DFT results

* AuCuS3Se [No. 11]: r²SCAN+rVV10 mean atomic volume 19.9 Å^3/atom
* Ti6Cu4In3Pb3 [Amm2]: PET-OMat-S (machine-learned potential) mean atomic volume 18.4 Å^3/atom
* GePdZr [No. 62]: GGA-PBEsol mean atomic volume 16.7 Å^3/atom
* Ir4Ru [I4/m]: r²SCAN mean atomic volume 14.1 Å^3/atom